First-principles data

With PBEsol+DMFT at 600 K, paramagnetic, we obtain for Mn2GeO4 (Pbam) a largest instantaneous local moment along one axis by DMFT of 4.86 μB, a paramagnet's largest lasting local moment along one axis by DMFT of 4.8 μB and a gap of the paramagnet by DMFT of 3.1 eV.

Calculations on Mn3WO6 (R-3) with PBEsol+DMFT at 600 K, paramagnetic yield a largest instantaneous local moment along one axis by DMFT of 4.85 μB, a paramagnet's largest lasting local moment along one axis by DMFT of 4.8 μB and a gap of the paramagnet by DMFT of 2.9 eV.

With PBEsol+DMFT at 600 K, paramagnetic, we obtain for Mn3O5 (P-1) a largest instantaneous local moment along one axis by DMFT of 4.83 μB and a paramagnet's largest lasting local moment along one axis by DMFT of 4.8 μB.

With PBEsol+DMFT at 600 K, paramagnetic, we obtain for Rb2MnCl5 (Cmcm) a largest instantaneous local moment along one axis by DMFT of 4.13 μB, a paramagnet's largest lasting local moment along one axis by DMFT of 4.0 μB and a gap of the paramagnet by DMFT of 1.4 eV.

Calculations on KMnCl3 (Pnma) with PBEsol+DMFT at 600 K, paramagnetic yield a largest instantaneous local moment along one axis by DMFT of 4.88 μB, a paramagnet's largest lasting local moment along one axis by DMFT of 4.9 μB and a gap of the paramagnet by DMFT of 4.6 eV.

With PBEsol+DMFT at 600 K, paramagnetic, we obtain for Ba2La2NiTe2O12 (R-3) a largest instantaneous local moment along one axis by DMFT of 1.90 μB, a paramagnet's largest lasting local moment along one axis by DMFT of 1.9 μB and a gap of the paramagnet by DMFT of 3.9 eV.

Calculations on Li2FeScO4 (Imma) with PBEsol+DMFT at 600 K, paramagnetic yield a largest instantaneous local moment along one axis by DMFT of 4.74 μB, a paramagnet's largest lasting local moment along one axis by DMFT of 4.7 μB and a gap of the paramagnet by DMFT of 3.7 eV.

With PBEsol+DMFT at 600 K, paramagnetic, we obtain for MgMnTi2O6 (R3) a largest instantaneous local moment along one axis by DMFT of 4.81 μB, a paramagnet's largest lasting local moment along one axis by DMFT of 4.8 μB and a gap of the paramagnet by DMFT of 2.7 eV.